Computed values

Task: estimate the rev-vdW-DF2//r2SCAN+rVV10 result for the reaction Hf(NMe2)4 → HfC8H24N4(H)* (in which the surface's O-H bond parts, with what it took from the surface in brackets; Hf(NMe2)4 = tetrakis(dimethylamido)hafnium) at a full inhibitor layer of ethanol (bound by EtOH + OH* → C2H5O* + H2O; 5.9 per nm²) on amorphous HfO2 with 6.7 OH per nm² (1.19 nm² cell) (remark: not checked against measurements; one patch of a glass that a learned potential made).
Answer: E_TS relative to the separated reactants 1.75 eV, activation energy E_a referenced to the adsorbed state 2.43 eV and inhibitor-induced shift in transition-state energy (inhibited minus uninhibited surface, each at its best site) 3.63 eV

Q: What does r2SCAN ΔSCF on r2SCAN+rVV10 geometries give for a surface Si atom (bonded to 4 Ni and Si, and to B of the adsorbate; 0.1 Å above the adsorbate-free surface's top heavy atom) beside reacted BCl3 (split into BCl2 (on Ni and Si) and Cl (on Si)) on clean NiSi(010) (Pnma setting, b the shortest axis) (coverage 0.89 per nm²) (remark: its lab check passed, but had no case like this; the thin slab distorts; the surface is metastable, as it has a lower form; other products may be lower)?
A: The silicon 2p3/2 electron binding energy below the Fermi level after calibration against a single experimental peak is 98.83 eV, the Si 2p3/2 chemical shift referenced to the substrate's own Si 2p3/2 line is -0.74 eV, the initial-state contribution to the Si 2p3/2 core-level shift relative to the substrate peak is -0.70 eV and the Si 2p3/2 final-state shift vs. the substrate line is -0.04 eV.

Task: estimate the a collision-limit estimate on PBE0-D3(BJ) result for the gas-phase reaction [SrBr2]2 → 2 SrBr2 (remark: not checked against measurements).
Answer: maximum possible log10 k∞ at 200 °C, k∞ in s⁻¹ -5.4, maximum possible log10 k∞ at 300 °C, k∞ in s⁻¹ -1.1 and maximum possible log10 k∞ at 400 °C, k∞ in s⁻¹ 1.9

Q: What does r2SCAN meta-GGA give for cleavage along the (111) plane of silicon (Si) (Fd-3m) (cut between atomic planes 2.36 Å apart)?
A: The unrelaxed separation energy at an opening displacement of 1.4 Å is 2.521 J m⁻², the unrelaxed separation energy at an opening displacement of 1.9 Å is 2.934 J m⁻², the unrelaxed separation energy at an opening displacement of 2.6 Å is 3.120 J m⁻², the unrelaxed separation energy at an opening displacement of 3.6 Å is 3.182 J m⁻² and the rigid separation energy in the large-separation limit is 3.196 J m⁻².

Task: estimate the DFT-LDA result for wurtzite Al0.75Sc0.25N co-doped with Mg (8.33% of cation sites) and Hf (8.33% of cation sites) (stress-free, one quasi-random Al28Sc12Hf4Mg4N48 cell).
Answer: basal-plane static dielectric constant at fixed strain 9.85 and low-frequency dielectric constant for E ∥ c, clamped cell 14.78

Task: estimate the rev-vdW-DF2 result for the reaction OH* → H* + O* on Ru(10-15) precovered with 8.9 O per nm² (1.35 nm² cell) (remark: not checked against measurements; the layer rearranges into a higher form than its reference, and a lower one may exist; the search may have missed a lower arrangement of the layer).
Answer: reaction energy with each species adsorbed separately 0.70 eV

Task: estimate the rev-vdW-DF2//r2SCAN+rVV10 result for the ligand transfer O* + NbF5 → O-NbF4* + F*, which hands F to a top Al atom (originally bonded to 3 O) on bare α-Al2O3(0001) (1.37 nm² cell) (remark: not checked against measurements; a higher saddle may lie on the way).
Answer: activation energy E_a, referenced to the adsorbed state 0.08 eV, transition state energy with respect to the separated reactants -3.91 eV, transition-state energy relative to the final state, E_TS − E_FS 0.17 eV and largest cumulative energy rise between any state and a later one on the reaction pathway 0.08 eV

Q: What does ωB97M-V/SMD//B3LYP-D4 give for the third transition state in the aqueous cleavage of the Si-O bond of Si(OH)-O at a corner of the prism Si6O9, on the edge between its two triangles, whose other corners bear H (a cluster model of SiO2) by water (helped by H3PO4) (3 further explicit waters, etchant at 1 mol/L, associative path; at this point: Si-O breaks and 3 H transfers)?
A: The Si(central)–O(leaving) Wiberg index is 0.32, the IAO charge on the central Si atom is 1.87 e and the IAO charge on the leaving O is -0.93 e.

Q: What does RPBE//rev-vdW-DF2 give for the reaction NbH3(Cp)* → NbH2(Cp)* + H* on Si-terminated NbSi2(10-12) (remark: the surface itself rearranges)?
A: The forward activation barrier from the adsorbed reactant is 0.29 eV.

Task: estimate the B2GP-PLYP-D3(BJ)//ωB97X-D3(BJ) result for the gas-phase dissociative electron attachment e⁻ + GaCl3(NCMe) → GaCl2(NCMe) + Cl⁻ (NCMe: acetonitrile) (remark: not checked against measurements).
Answer: thermochemical threshold E_th(0 K) 0.94 eV

Task: estimate the rev-vdW-DF2 result for CH2CNH* on Rh(111).
Answer: zero-point energy change on adsorption (ΔZPE) 0.07 eV, net Bader charge of the adsorbate -0.36 e, ΔΦ_ads at an area of 1.01 nm² per adsorbate -0.66 eV and maximum harmonic vibrational wavenumber of the adsorbate 3332 cm-1

Q: What does RPBE ΔSCF on r2SCAN+rVV10 geometries give for a Ti atom (in Cl3Ti; bonded to 3 Cl, and to 3 N of the surface) of the adsorbed product of the step N-H* + TiCl4 → N-TiCl3* + HCl on TiN(111), with a full layer of NH in the places of the next N (coverage 1.08 per nm²) (remark: not checked against measurements; an idealized termination; the product may have lower forms; less sure for a transition metal in a compound)?
A: The E_B(Ti 2p3/2) + Φ(adsorbate-free surface) − E_B(Ti 2p3/2 of Ti bonded to 4 Cl in gas-phase TiCl4) is -6.47 eV.

Task: estimate the r2SCAN meta-GGA result for an O atom (bonded to 2 In and 1 Ga; 3.05 Å from the defect) at an O vacancy holding one H (charge +1; as H on metal; the missing O was bonded to 1 In, 1 Ga and 1 Zn; nearest metals Ga at 1.8 Å, Zn at 1.9 Å, In at 2.2 Å, Zn at 3.2 Å and Ga at 3.2 Å) in amorphous InGaZnO4 (cooled at 270 K/ps) (remark: such values missed their lab check; a learned potential made the glass).
Answer: nuclear quadrupole coupling constant C_Q of ¹⁷O 4.70 MHz and quadrupolar asymmetry parameter η_Q 0.38

Q: What does HSE06 + transition-state theory with a kT/h prefactor give for an O vacancy near the interface of amorphous Al2O3 on amorphous In3GaZn2O8 (2.1 Å into the amorphous Al2O3 from interface 2, total charge +2, reaction: H in the O vacancy + H on a nearby anion → the vacancy + H2) (remark: one path at one site in one model; not checked against measurements)?
A: The log10 of the backward rate constant in s⁻¹, including ZPE correction, at 125 °C is 3.2 and the log10 of the backward rate constant in s⁻¹, including ZPE correction, at 400 °C is 7.4.

Q: What does r2SCAN meta-GGA give for interstitial N in a stack of orthorhombic Hf0.5Zr0.5O2 between TiN(111) electrodes with 5.6 more O per nm² (1.4 Å from the electrode's outer plane at interface 2, 6.3×10¹³ per cm²) (remark: one site in one model; the defect moves or rebonds away from this site)?
A: The Bader charge transfer from defect to electrode, in electrons gained by the electrode is -0.97, the N–Ti bond length, the shortest bond of the N atom is 2 Å and the Q_Bader(N) is -1.74 e.

Task: estimate the CCSD(T)//ωB97X-D3(BJ) result for the gas-phase ion-pair formation e⁻ + BH2(NEt2) → BH2⁻ + NEt2⁺ (rearranged) + e⁻ (remark: not checked against measurements; a ground state's spin is unsure).
Answer: thermochemical threshold E_th(0 K) 10.48 eV

Q: What does HSE06 hybrid DFT give for a substitutional fluorine impurity (F_O) in an amorphous oxide of In and Ga in the atomic ratio 1:2 (at an O site originally bonded to Ga at 1.79 Å, Ga at 1.83 Å) (remark: a learned potential made the glass; not checked against measurements; one site in one model)?
A: The reaction energy E_r for occupying the vacant O site from ½F2 (charge state going from 0 to +1, electron chemical potential at the CBM, negative if downhill) is -3.33 eV and the reaction energy E_r for occupying the vacant O site from ½F2 (charge state going from +2 to +1, electron chemical potential at the CBM, negative if downhill) is -5.77 eV.

Q: What does r2SCAN+rVV10 give for SiH3(NMe2) adsorbed on 4H-SiC(0001), with one OH on each top Si atom (coverage 1.02 per nm², intact) (remark: not checked against measurements; an idealized termination)?
A: The ΔE_ads (negative means binding) is -0.54 eV.

Task: estimate the LAK on r2SCAN geometries result for an O atom (neighbours Ga at 1.83 Å (which has 4 O), Ga at 1.85 Å (3 O); 2.67 Å from the defect) at interstitial H (charge -1; as H on metal; nearest metals Ga at 1.5 Å, Ga at 2.7 Å, In at 2.8 Å, Ga at 3.0 Å and Ga at 3.0 Å) in amorphous 1:2:1 indium-gallium-zinc oxide (remark: such values missed their lab check; a learned potential made the glass; usually not the lowest form at this charge; includes a lasting rearrangement of the glass; the sign means little, as η is near 1).
Answer: nuclear quadrupole coupling constant C_Q of ¹⁷O -4.39 MHz and quadrupolar asymmetry parameter η_Q 0.95

Q: What does r2SCAN-D4//ωB97X-D3(BJ) give for the gas-phase dissociation SnH(NMe2)2 → Sn(NMe2)2 + H (remark: not checked against measurements)?
A: The bond dissociation energy (BDE) at 0 K is 1.30 eV.

Q: What does rev-vdW-DF2//r2SCAN+rVV10 give for MoO2Cl2 adsorbed on a full inhibitor layer of ethanol (bound by EtOH + OH* → C2H5O* + H2O; 4.5 per nm²) on hydroxylated monoclinic ZrO2(-111) with 4.5 bridging OH nm⁻² (1.33 nm² cell) (remark: not checked against measurements; includes a rearrangement of the surface)?
A: The energy of molecular adsorption, with negative values meaning bound is -1.45 eV.

Q: What does GGA-PBEsol give for a substitutional Ru impurity at the Al site in titanium trialuminide (Al3Ti) (I4/mmm) (the 2b Al site, D022 structure) (remark: not checked against measurements)?
A: The relative formation energy of Ru (most stable site = 0) under extreme Al-rich conditions, at which a native defect forms at no energy cost is 3.03 eV, the relative formation energy of Ru (most stable site = 0) under extreme Ti-rich conditions, at which a native defect forms at no energy cost is 0.64 eV and the formation energy relative to the most stable Ru site, at the midpoint of the chemical potential range is 1.78 eV.

Task: estimate the a collision-limit estimate on r2SCAN-D4//PBE0-D3(BJ) with Lindemann falloff result for the gas-phase reaction HN(CH3)2 → CH3NH + CH3 (remark: not checked against measurements).
Answer: decadic logarithm of the maximum rate coefficient in s⁻¹ at 300 °C in 100 Pa of N2 -9.6

Task: estimate the HSE06 ΔSCF on r2SCAN+rVV10 geometries result for a C atom (in C4H10Al; bonded to 3 H and C; one of 2 alike) of reacted AlEt3 (split into C4H10Al (on O) and C2H5 (on Si)) on SiO2 (amorphous, dried, strained and exposed Si, free OH: 1.4/nm²) (coverage 0.69 per nm²) (remark: not checked against measurements; one small patch, and a learned potential made the glass; the surface is metastable, as it has a lower form; other products may be lower).
Answer: carbon 1s core-electron binding energy shift (ΔCEBE) relative to the C site bonded to 3 H and one C in gaseous Al(C2H5)3 -0.24 eV

Task: estimate the LAK on r2SCAN geometries result for a Ga atom (neighbours O at 1.87, 1.92, 1.92, 1.94 and 1.96 Å; nearest metal Ga at 2.84 Å; 4.3 Å from the defect) at interstitial H (charge 0; as a hydroxyl; nearest metals Ga at 2.1 Å, Ga at 2.4 Å, Ga at 2.6 Å, Ga at 2.9 Å and Ga at 3.4 Å) in amorphous Ga2O3 (remark: not checked against measurements; a learned potential made the glass; the isotropic part lacks core polarization; this form is never the stable one in HSE06).
Answer: Fermi contact term of the ⁶⁹Ga nucleus 36.3 MHz, principal hyperfine parameter A_ii(⁶⁹Ga), smallest by absolute value 35.2 MHz, principal ⁶⁹Ga HFCC (middle in magnitude) 36.4 MHz and largest-magnitude principal value of the ⁶⁹Ga hyperfine tensor 37.2 MHz

Q: What does optB88-vdW//rev-vdW-DF2 give for AlH2(EtCp) adsorbed on Al-terminated RuAl(100) (remark: the same calculation in rev-vdW-DF2 missed its lab check)?
A: The binding energy to the surface (negative if bound) is -2.67 eV and the E_form (ref. Al(s), CH4(g), H2(g)) is 4.87 eV.

Task: estimate the optB88-vdW//rev-vdW-DF2 result for CCCCC adsorbed on Al-terminated θ-CuAl2(001) (remark: the same calculation in rev-vdW-DF2 missed its lab check; the surface itself rearranges).
Answer: formation energy ΔE_f with respect to gaseous CH4 and H2 8.45 eV

Q: What does B3LYP-D4/C-PCM with 12 explicit outer waters give for the aqueous species CoF5(H2O)²⁻ (octahedral, singlet) (remark: a species may have a lower form)?
A: The average Co–F bond length is 1.866 Å, the mean bond length ⟨Co–O_w⟩ is 1.930 Å, the number of H-bonds donated to outer-shell waters is 2 and the count of accepted hydrogen bonds from outer-sphere water is 8.

Q: What does r2SCAN meta-GGA give for W segregated to the coincidence interface between Mo(110) and Si-terminated 3C-SiC(111) (one solute atom per 0.84 nm², matched at 6:5 surface cells, rotated by 19.5°, SiC strained by 2.3% and 0.2%) (remark: this method missed its lab check; an idealized interface, with no sites tried inside the SiC; includes a transfer of charge that parted faces wouldn't have)?
A: The solute-induced change in the work of separation per solute atom in the Rice-Wang model, solute on the SiC side after fracture (negative = embrittling) is 2.30 eV and the areal change in work of separation caused by the solute (negative if embrittling), solute on the SiC fracture surface is 0.44 J m⁻².

Q: What does HSE06 hybrid DFT give for zirconium digermanide (ZrGe2) (Cmcm) (r2SCAN structure, axes c < a < b)?
A: The ρ₀λ product along a (constant mean free path approximation) is 20.9 ×10⁻¹⁶ Ω m², the resistivity–mean free path product for transport along b, constant-λ approximation is 59.0 ×10⁻¹⁶ Ω m², the (ρ₀λ)_c, constant mean free path is 18.7 ×10⁻¹⁶ Ω m² and the resistivity × mean free path (constant MFP, based on direction-averaged conductivity) is 25.4 ×10⁻¹⁶ Ω m².

Task: estimate the r2SCAN+rVV10 result for 4-atom Ti cluster on the Mo(110) surface (lowest flat-lying form).
Answer: shortest Ti-Ti bond length in the cluster 2.82 Å, shortest distance to a surface Mo atom 2.53 Å, net Bader charge of the cluster 2.44 e, total Hirshfeld spin moment of the cluster 0.0 μ_B and binding energy of the cluster to the surface, relative to the free cluster in the same frozen geometry (positive if bound) 15.20 eV

Task: estimate the ωB97M-V//ωB97X-D3(BJ) result for the gas-phase dissociation Zn(NiPr2)⁺ → Zn + NiPr2⁺ (rearranged) (remark: not checked against measurements; a ground state's spin is unsure; the ion is at best metastable).
Answer: D(0 K) -1.43 eV